Calculated properties

Within r²SCAN, a neutral vacancy on the Al sublattice in V₂Os₃Al in P3̄m1, No. 164 is found to have a change of the net moment by a vacancy of -3.58 μB.